Simulation summary

r2SCAN gives Ca4Ga2Sn5 [P2/m] a states at the Fermi level of 0.39 per eV per atom.

r2SCAN predicts that allabogdanite (diiron phosphide) [Pnma] has a states at the Fermi level of 0.23 per eV per atom.

r2SCAN predicts that Sc2Pt2Ga3Al [Cm] has a states at the Fermi level of 0.35 per eV per atom.

r2SCAN gives TiCuGeSi [P4/nmm] a states at the Fermi level of 0.48 per eV per atom.